Simulation summary

crystal & symmetry & case & functional & remark & result \\
\hline
A-type La2O3 & - & vanadium dopant on a lanthanum site, total magnetization (μB): 0 for q = +2, 1 for q = +1 & HSE06 + one-dimensional multiphonon theory & from an extrapolated curve; other routes probably dominate; depends on where the coupling is taken; such values missed their lab check badly, and real capture can be far faster & σn(T = 300 K) for direct multiphonon capture of an electron at a defect of charge +2 2e-17 cm²; σn(T = 150 K) for direct multiphonon capture of an electron at a defect of charge +2 3.6e-18 cm²; σn(T = 450 K) for direct multiphonon capture of an electron at a defect of charge +2 9e-17 cm²; direct multiphonon electron capture coefficient at 300 K for the defect in charge state +2 2.3e-10 cm³/s; thermal activation energy of σn near 300 K, electron capture at q = +2 0.09 eV \\
zinc-blende ZnSe & F-43m & Sn on Zn's site, net spin 0 μB at charge +2 and 1 μB at charge +1 & r²SCAN & such values missed their lab check & PL FWHM (0 K, electron capture, initial charge +2) 0.25 eV; luminescence band width at 0 K for capture of a hole by the defect with charge +1 0.22 eV \\
non-crystalline Ga-Zn oxide of metal composition Ga:Zn = 1:1 & - & O atom (bonded to 1 Ga and 2 Zn; 3.77 Å from the defect) at interstitial H (charge -1; as H on metal; nearest metals Zn at 1.6 Å, Zn at 2.0 Å, Zn at 3.2 Å, Ga at 3.2 Å and Zn at 3.5 Å) & r²SCAN & not checked against measurements; a learned potential made the glass; usually not the lowest form at this charge; without the cell's charged background, about 0.2 eV higher per unit of positive charge; with the core hole its sign may differ & initial-state ΔBE(O 1s) vs. the O mean in the defect-free film -0.37 eV; O 1s binding energy shift in the initial-state approximation, relative to the same atom without the defect -0.03 eV \\
Ti at the coincidence-site interface formed by Ru(0001) and WC-structure TaN(0001) with N termination & - & site of lowest segregation energy, one solute atom per 1.01 nm², near-coincidence match of 16:13 surface cells, in-plane rotation 13.9°, misfit accommodated by straining TaN 2.2% and 2.2% & r²SCAN & an idealized interface, with no sites tried inside the TaN & r_min(Ti–N) measured from the solute 2.02 Å; r_min(Ti–Ru) measured from the solute 2.64 Å; Bader charge of the titanium solute 1.66 e; Voronoi polyhedral volume of the Ti solute atom 12.4 Å3 \\
bare Pt(111) slab & - & Cl atom (in BCl2; bonded to B, and to Pt of the surface) of the adsorbed product of the step BCl3 → BCl2* + Cl*, surface coverage 0.94 nm⁻² & r2SCAN on r2SCAN+rVV10 geometries & the program warned about the relaxation's electronic state; the product may have lower forms & ground-state partial charge on Cl from Bader analysis -0.55 e; Cl Bader charge (core-hole state, incl. hole charge) -0.03 e; number of electrons gained by the adsorbate on core-hole formation from Bader analysis, which overestimates the charge transfer 0.68 \\
gaseous W(C2H4)(CO)5 & - & name: pentacarbonyl(ethylene)tungsten & PBE0-D3(BJ)//ωB97X-D3(BJ) & not checked against measurements & EA_ad (anion is a loosely bound fragment complex) 0.87 eV; vertical electron detachment energy of the weakly bound anionic fragment complex 2.29 eV \\
Nb monomer on Au(111) & - & - & r2SCAN+rVV10 & this method missed its lab check on metal adatoms; one such structure, met by chance & ΔE_ads relative to the free atom, after incorporation into or rearrangement of the surface -5.104 eV \\
wurtzite ZnO(10-10) bearing 11.9 F per nm² after fluorination & - & surface Zn atom (bonded to 3 F and O, and to O of the adsorbate; 1.3 Å below the adsorbate-free surface's top heavy atom) beside intact adsorbed acetic acid, surface coverage 0.75 nm⁻² & r2SCAN ΔSCF on r2SCAN+rVV10 geometries & its lab check passed, but had no case like this; the surface is metastable, as it has a lower form & Zn 2p3/2 BE shift from the substrate signal 0.49 eV; Zn 2p3/2 core-level shift excluding final-state screening, relative to the same line of the substrate -0.45 eV; Zn 2p3/2 final-state shift vs. the substrate line 0.94 eV \\
non-crystalline In-Ga oxide of metal composition In:Ga = 1:2 & - & O atom (bonded to 1 In and 2 Ga at 1.83 to 2.22 Å), sample 4, generated by quenching, no defect introduced & HSE06 on r2SCAN geometries & such values missed their lab check; a learned potential made the glass & ¹⁷O NMR quadrupolar coupling parameter C_Q 4.27 MHz \\
ordered ZnSe0.25S0.75 & #215 & O_i, ordered alloy & r2SCAN with HSE06 band edges & a lower state may be missing; the host's gap may be too narrow & (0/1+) defect level above the top of the valence band 0.39 eV; (0/1+) defect level below the bottom of the conduction band 2.64 eV; (2-/0) defect level above the top of the valence band 1.78 eV; (2-/0) defect level below the bottom of the conduction band 1.25 eV \\
hydroxylated (1-102) surface of α-Al2O3, with terminal and bridging OH at 4.1 and 4.1 nm⁻² respectively & - & etch step *Al + *OH + HCl(g) → *Al-Cl + H2O(g) (HCl turning OH into H2O), lateral cell size: 1.22 nm² & HSE06-D3(BJ)//r2SCAN+rVV10 & not checked against measurements; a better way to the gas may need less & desorption energy E_des of the volatile product 1.58 eV \\
tetragonal SrTiO3 & I4/mcm & Tc on Ti's site, charge -1, spin 1, about C2h symmetry, nucleus: O with 1 Ti at 1.93 Å, 1 Tc at 1.98 Å and 2 Sr at 2.68 to 2.69 Å, 1.98 Å from the atom with the most spin, mean of 2 alike & PBEsol on HSE06 geometries & some of the distortion may be the host's own & ¹⁷O A_iso 1.50 MHz; anisotropic ¹⁷O hyperfine coupling constant b (A∥ = a + 2b) 3.42 MHz; nuclear quadrupole coupling constant of ¹⁷O -1.91 MHz; spin density integrated over the atom's Voronoi cell 0.106 electrons \\
gas-phase ligand exchange MoH2(EtCp)2 + Al(CH3)3 → MoH(EtCp)2(CH3) + AlH(CH3)2 & - & - & ωB97X-D3(BJ) & - & r(Mo–H) of the reacting bond in the first reactant 1.67 Å; Mo-H Mayer BO (reacting bond, reactant 1) 0.84; net charge on the Mo atom in reactant 1 by Hirshfeld partitioning 0.35 e; internuclear distance of the reacting Al–C bond in the second reactant 1.96 Å; Mayer bond order of the second reactant's reacting aluminum–carbon bond 1.05; aluminum partial charge in reactant 2 (Hirshfeld scheme) 0.59 e \\
baddeleyite-type HfO2 & - & Ag_Hf, charge -2, spin 1/2, about C1 symmetry, nucleus: O with 2 Hf at 1.99 to 2.06 Å and 1 Ag at 2.06 Å, 2.06 Å from the atom with the most spin & HSE & - & ¹⁷O A_iso -64.6 MHz; anisotropic ¹⁷O hyperfine coupling constant b (A∥ = a + 2b) -22.8 MHz; nuclear quadrupole coupling constant of ¹⁷O -3.02 MHz; η_EFG 0.28; spin density integrated over the atom's Voronoi cell 0.136 electrons; l = 0 projected spin population in the atom's PAW sphere 0.008 electrons \\
a 2-atom Zn cluster on monolayer 1T-PtSe2 & - & lowest form found, unreacted with the surface & rev-vdW-DF2 & the same calculation in r2SCAN+rVV10 missed its lab check & energy released per atom when isolated adatoms aggregate into the cluster (positive if exothermic) 0.08 eV; energy required to detach a single atom from the cluster onto the bare surface as an isolated adatom 0.16 eV; energy per atom above the bulk-metal reference 0.84 eV; Eb = (E_slab + n E_atom − E_cluster/slab)/n 0.27 eV \\
InGaZnO4 & P2/m & Hf on In's site next to interstitial O, with its cations ordered, on the In site with 6 O neighbours at a mean 2.19 Å, net spin 1 μB at charge 0 and 0 μB at charge -1 & r²SCAN & one charge is never the lowest (negative U); such barriers missed their lab check, and real ones can be far lower & classical activation energy for electron capture at charge 0, from the CC diagram 0.18 eV; Marcus barrier for conduction-band electron capture by the 0 charge state 0.15 eV; Marcus barrier for hole capture in charge state -1 0.01 eV \\
the first transition state in the aqueous cleavage of the Mo-O bond of MoO2(OH)-OMoO2OH (a cluster model of MoO3) by NH2OH (by its O) & - & 3 further explicit waters, etchant at 1 mol/L, a path on which the metal first binds the new group; at this point: Mo-O forms and H transfer & B3LYP-D4/C-PCM & - & magnitude of the imaginary vibrational frequency 464 cm⁻¹ \\
non-crystalline In-Ga oxide of metal composition In:Ga = 2:1 & - & O atom (bonded to 2 In and 2 Ga; 3.37 Å from the defect) at an O vacancy (charge 0; the missing O was bonded to 2 In and 1 Ga; nearest metals Ga at 1.5 Å, In at 1.9 Å, In at 2.4 Å, In at 3.2 Å and Ga at 3.3 Å) & LAK on r2SCAN geometries & such values missed their lab check; a learned potential made the glass & ¹⁷O NMR quadrupolar coupling parameter C_Q 2.09 MHz \\
a-CaMgSi2O6 & - & reaction Ca-O + H2 → Ca-H + H-O of one molecule with one Ca-O bond, typical site, 2.33 Å Ca–O bond between the attacked Ca (bonded to 8 O) and the leaving O (bonded to 1 Si, 1 Mg and 2 Ca, at 84°, 91° and 140° to the bond) & rev-vdW-DF2 on r2SCAN+rVV10 geometries & not checked against measurements; a learned potential made the glass; the search is unsure in glasses with a metal & energy of the molecular precursor state relative to the gas-phase molecule plus the empty glass 0.60 eV \\
aqueous conversion of [Fe(C2H7O7P2)(H2O)5]⁺ (octahedral, quintet, ligand bound by 1 phosphoryl O, protonated at alcohol O and phosphoryl O ×3) to [Fe(C2H7O7P2)(H2O)4]⁺ (octahedral, quintet, ligand bound by 2 phosphoryl O, protonated at alcohol O and phosphoryl O ×3) & - & balanced by liquid water; ligand, in any protonation state: 1-hydroxyethane-1,1-diphosphonate & ωB97M-V/SMD//B3LYP-D4 with 12 explicit outer waters and a learned potential's vibrations & not checked against measurements; unsure by about 10 kJ/mol & standard Gibbs free energy change at 25 °C 11.0 kJ mol⁻¹ \\
pristine (10-10) face of GaN & - & ordered monolayer of the carboxylic acid C3H6O2 (R-COOH → RCOO* + H*, R = ethyl, H* on a surface anion) & rev-vdW-DF2 & this kind of calculation missed its lab check & surface coverage that minimizes the energy per molecule (out of 2.43, 3.04 and 4.06) 3.04 molecules/nm² \\
gaseous Mn(OH)(Me-amd)⁻ & - & quintet, anion of: (N,N'-dimethylacetamidinato)(hydroxo)manganese & ωB97X-D3(BJ) & - & zero point energy (ZPE) 3.870 eV \\
the reaction Ti(N(CH3)2)2Cl2* → Ti(CH3NCH2)(N(CH3)2)Cl2* + H* on Si-terminated C54-TiSi2(111) precovered with 8.8 Cl per nm² & - & 1.36 nm² cell & harmonic transition-state theory on rev-vdW-DF2 & this method missed its lab check on clean surfaces' barriers; the barrier may be too high, as the path starts above the reactants' lowest state; the surface itself rearranges; counts from the reactant's rearranged layer; the top may be too high, as its layer is in a higher form than the reactant's; the search may have missed a lower arrangement of the layer; may include a further rebuilding of the surface; may be too fast, as any rise to the separated fragments isn't counted & log10(reaction probability per collision from the gas) at 300 °C, site blocking by the layer ignored -12.7 \\
the reaction HCOOH* → HCOO* + H* on Rh(211) precovered with 1.7 (EtCp) per nm² & - & 1.78 nm² cell & RPBE//rev-vdW-DF2 & any barrier to entering the layer is left out & transition-state energy referenced to the vapour-phase reactant 0.08 eV \\